Calculated properties

[r2SCAN] Ta4FeCu3 (Pmmm) (remark: doubtful: it includes the strain energy of another functional's geometry): E_form = 0.15 eV/atom
[r2SCAN] Nb3Co2Cu2 (I4/mmm), at 3 GPa (remark: doubtful: two programs disagree under PBEsol): magnetic moment = 0.26 Bohr magnetons per atom
[PBEsol] Ni2GaSnAl (P2/m): E_form = -0.41 eV/atom
[r2SCAN] wurtzite-kesterite Ag2ZnSiS4: E_form = -0.62 eV/atom
[r2SCAN] TiCoSi (P-62m), +2.25% shear strain between [11-20] and [0001]: near-Fermi-level density of states (DOS, window half-width ≈ 0.2 eV) = 0.656 states/eV per atom, strain energy per atom = 2.814 meV/atom, shear component of the stress tensor = 3.136 GPa
[LDA] C5FeO5 (C2/c), +2% (001) biaxial strain (remark: doubtful): harmonic average of the effective mass of holes over crystal directions = 7.090 m_e
[evGW@r²SCAN] C10H12N2 (Cc), under an applied pressure of 0.5 GPa: calculated Eg = 5.60 eV
[HSE06+D3] Kr (Fm-3m), +1% (111) biaxial strain: calculated minimum vertical band gap = 8.634 eV [lab value: unstrained Kr (solid, Fm-3m): band gap 11.6 eV (single crystal)]